Simulation summary

- amorphous InGaZnO4, 24 In atoms, defect-free, quenched sample 2: r2SCAN (remark: such values missed their lab check, which had only other elements; a learned potential made the glass) mean absolute ¹¹⁵In quadrupolar coupling constant C_Q over all sites 189 MHz, average magnitude of C_Q(¹¹⁵In) for the 12 In atoms bonded to 5 O 221 MHz, average magnitude of C_Q(¹¹⁵In) for the 12 In atoms bonded to 6 O 156 MHz
- NH2* adlayer on C49-TiSi2(021) (Si termination, a < c < b), 1.36 nm² of surface per periodic cell: rev-vdW-DF2 (remark: not checked against measurements; the surface itself rearranges; lies above a mixture of thinner and denser layers in rev-vdW-DF2) E_f per adsorbate at 8.8 nm⁻² (average, referenced to NH3(g) and H2(g)) -0.65 eV
- gas-phase dissociative electron attachment e⁻ + InH(OMe)2 → In(OMe)2⁻ + H: r2SCAN-D4//ωB97X-D3(BJ) (remark: not checked against measurements) minimum energy thermochemically required for the reaction at 0 K 0.26 eV
- LiMgPdSb [F-43m], r2SCAN structure: r2SCAN+SOC + Boltzmann transport with a constant relaxation time (remark: the same calculation in r2SCAN missed its lab check on Hall coefficients for a constant mean free path; the lattice has imaginary phonons at 295 K in one or more functionals) normal Hall coefficient at 295 K (low field, negative for n-type conduction) 15.5 ×10⁻¹⁰ m³/C
- Ge(001)-(2×1):H surface (termination intact outside the sites involved), band of the antisymmetric Ge-H stretch of GeH3 bonded to Ge (2 modes per cell) at the reacting site before the step GeH3* → GeH* + H2(g) (at the two atoms of one dimer (Ge-GeH3 and Ge-H)), cell covering 2.6 square nanometres: PBEsol avg. bond length (stretching bonds) 1.537 Å
- amorphous Ta2O5 with 4.7 OH/nm², aniline adsorbed, cell footprint 1.27 nm²: transition-state theory on optB88-vdW//r2SCAN+rVV10 (remark: not checked against measurements; one patch of a glass that a learned potential made; the slab has a lower form) Arrhenius activation energy of molecular desorption at 250 °C 1.45 eV, log10 of the first-order rate constant for molecular desorption in s⁻¹ at 150 °C 0.7, log10 of the first-order rate constant for molecular desorption in s⁻¹ at 250 °C 4.0, log10 of the first-order rate constant for molecular desorption in s⁻¹ at 350 °C 6.3, log10 of the first-order rate constant for molecular desorption in s⁻¹ at 450 °C 7.9
- 4H-SiC(0001) with a single hydrogen atom chemisorbed on each first-layer Si atom, etch step (*C)3SiH + H(g) → (*C)2SiH2 + *C• (H• breaking the Si-C back bond, from the Si side), computational cell spanning 0.98 nm² in the surface plane: r2SCAN+rVV10 (remark: on the hexagonally stacked one of this polytype's two terraces) pre-reaction highest occupied energy level of the slab with respect to vacuum -6.14 eV, E_LUMO (slab, before reaction, vs. vacuum) -3.29 eV, dipole change Δμ per cell along the outward surface normal (TS minus starting surface) 0.01 e Å
- the fourth transition state in the aqueous cleavage of the Si-N bond of Si(OH)3-NHBH2 (a cluster model of SiBN) by HF with H3O⁺, 3 further explicit waters, etchant at 1 mol/L, its parts already together, associative path; at this point: Si-N breaks: B3LYP-D4/C-PCM Si–N distance to the leaving group 2.316 Å, imaginary frequency magnitude 191 cm⁻¹
- SiOCH model surface of methylated a-SiO2 (2.8 Si-CH3/nm², 1.4 OH/nm²), reaction O-H* + AlH3(NMe3) → O-AlH2(NMe3)* + H2 (AlH3(NMe3) = trihydrido(trimethylamine)aluminium), cell footprint 1.45 nm²: r2SCAN+rVV10 (remark: this method missed its lab check on barriers; one patch of a glass that a learned potential made; the slab may have a lower form) barrier height measured from the adsorbed state 0.48 eV, apparent barrier (transition state vs. separated reactants) -0.30 eV
- the gas-phase dissociation ClF2⁻ → ClF⁻ + F: ωB97M-V//ωB97X-D3(BJ) (remark: not checked against measurements) D(0 K) 3.02 eV
- HfO2 [Pca21], interstitial H next to interstitial O, charge 0, spin 1/2, about C1 symmetry, nucleus: Hf with 8 O at 2.09 to 2.58 Å, 2.12 Å from the atom with the most spin: HSE06 (remark: this charge is never the stable one; the electron may be partly the host's own; the isotropic part lacks core polarization) smallest-magnitude principal value of the ¹⁷⁷Hf hyperfine tensor -11.0 MHz, intermediate-magnitude principal value of the ¹⁷⁷Hf hyperfine tensor -12.3 MHz, hafnium-177 hyperfine interaction tensor eigenvalue farthest from zero -13.3 MHz
- CH3C(CH3)NCHC* → CH3C(CH2)NCHC* + H* on the Si-terminated CoSi2(111) surface: harmonic transition-state theory on rev-vdW-DF2 (remark: this method missed its lab check on barriers) log10 of the rate constant of the forward reaction in s⁻¹ at 200 °C 5.9, log10 of the rate constant of the forward reaction in s⁻¹ at 300 °C 7.1, log10 of the rate constant of the forward reaction in s⁻¹ at 400 °C 7.9, log10 of the reverse rate constant in s⁻¹ at 300 °C, per site at unit coverages 8.9